Calculated properties

The reaction H(g) + Cl* → HCl(g) (abstraction by a radical) at a surface Si atom that is rebonded to a step on Cl-covered Si(001)-2×1 with rebonded SB steps (4.73 nm² cell) was studied in HSE06-D3(BJ)//r²SCAN+rVV10 (remark: not checked against measurements), where its E_ads of the unreacted molecule (negative = bound) equals -0.03 eV, its energy of reaction between isolated reactants and isolated products equals -0.33 eV, its product-complex energy relative to the separated reactants (products adsorbed, not yet desorbed) equals -0.50 eV and its ΔE_des of the gaseous product equals 0.17 eV. Within HSE06-D3(BJ)//r²SCAN+rVV10, the reaction GeH4(g) → GeH3* + H* (dissociative adsorption) at the two atoms of one dimer (bare Ge and bare Ge) on clean Ge-terminated Si(001)-(2×1) (surface cell area 2.36 nm²) (remark: not checked against measurements) is found to have an E_ads of the unreacted molecule (negative = bound) of -0.46 eV and an energy of the product relative to the separated reactants of -1.81 eV.